DFT results

- Al₂Ga₂P₃As (P3m1): HSE06 hybrid DFT unit-cell parameter a 3.896 Å, c 12.82 Å, mass per unit volume 3.560 g/cm³, ⟨dNN⟩ 2.383 Å, shortest interatomic contact 2.377 Å
- zinc diphosphide (ZnP₂) (Pna2₁), Sb on the P site (site 1 of 2), 1 in 16: r2SCAN meta-GGA unit-cell parameter a 9.280 Å, b-axis lattice constant 5.171 Å, c 5.068 Å, avg. dopant–NN distance (4 neighbors) 2.525 Å, ΔV_atom/V_atom 3.026 %